Computed values

We ran HSE06@PBE on CdHgZn2Te4 [I-4] (+2.25% uniaxial strain along [110], other dimensions held) and found that its theoretical minimum direct energy gap is 1.208 eV.

When an atomically thin sheet of PbBi2Se4 is calculated with WC, the conduction band minimum below the vacuum level is 5.1 eV.

We ran PBE+rVV10L on Sn3PtS8 [P-3m1, #164] and found that its hole conductivity effective mass (directional harmonic mean) is 1.984 m₀.

We ran DFT-PBE on Sc2InN3 [P-3m1, #164] (at 3 GPa) and found that its hole conductivity effective mass (directional harmonic mean) is 0.408 m₀.